Computed values

We ran r²SCAN+rVV10 on Tl3Mg2SbTe6 (space group C2/m) and found that its modulus of the antimony nuclear quadrupole coupling e²Qq/h is 23.3 MHz and its highest NQR transition frequency for Sb is 7.00 MHz.